Computed values

Task: estimate the r²SCAN+U result for spinel MgFe2O4 (evaluated at temperature T = 600 K).
Answer: ω at 50% κph accumulation 64 cm⁻¹ and ω at 90% κph accumulation 188 cm⁻¹

Task: estimate the r2SCAN meta-GGA result for LaPd2Al3 [P6/mmm].
Answer: room-temperature resistivity 16.0 uOhm cm